First-principles data

crystal	system	theory	Hirshfeld spin population on the isopropoxo ligand
gaseous TiCl3(OiPr)⁻	doublet, anion of: trichloro(isopropoxo)titanium	ωB97X-D3(BJ)	0.01